First-principles data

Mo on the Ru site at the Σ3 (111)[1-10] symmetric tilt grain boundary of CsCl-type RuAl, 1.62 solute atoms/nm² / LAK + Landauer transport (remark: the same calculation in r2SCAN missed its lab check on pure metals' clean boundaries; may not be converged) / solute contribution to the specific grain boundary resistance 0.15 fΩ m² / area-specific resistance 1.67 fΩ m² / mean probability of electron backscattering at the interface 69.9 % / Landauer conductance per unit cross-sectional area 0.4176 ×10¹⁵ S/m²
Ti_Co substitutional defect at the Σ5 (310)/[001] symmetric tilt GB in fluorite CoSi₂, 1.12 solute atoms/nm² / r2SCAN + Landauer transport (remark: this method missed its lab check on pure metals' clean boundaries; a lower structure may exist; a lower, rearranged form isn't counted; may not be converged) / solute contribution to the specific grain boundary resistance 0.18 fΩ m² / area-specific resistance 2.53 fΩ m² / mean probability of electron backscattering at the interface 66.8 % / Landauer conductance per unit cross-sectional area 0.2639 ×10¹⁵ S/m²